At the DFT (r2SCAN) level, Hf5O9S in No. 14 shows an average volume per atom of 11.6 A^3/atom.